| compound | symmetry | method | result |
|---|---|---|---|
| NiCu2Au | P2/m | DFT (LDA) | mean distance from Cu to its 12 nearest neighbours 2.594 Å; mean distance from Au to its 12 nearest neighbours 2.588 Å |
| Cu4AgAl | Pm | DFT-PBE | mean distance from Cu to its 12 nearest neighbours 2.672 Å; mean distance from Ag to its 12 nearest neighbours 2.709 Å |
| Cu2Ag3Al | P2/m | DFT-PBE | mean distance from Cu to its 12 nearest neighbours 2.808 Å; mean distance from Ag to its 12 nearest neighbours 2.811 Å |
| Ni2CuAu5 | P2/m | DFT (LDA) | mean distance from Cu to its 12 nearest neighbours 2.774 Å; mean distance from Au to its 12 nearest neighbours 2.745 Å |